DFT results

Q: What does optB88-vdW give for CoSi (Pnma)?
A: The volume per atom is 12 Å³ per atom.